Simulation summary

[HSE06] Bi₄Te₅S, isolated sheet (remark: doubtful: it includes the strain energy of another functional's geometry): E_mix (reference: Bi₂Te₃ and Bi₂S₃ sheets of the same type) = 18.80 meV per atom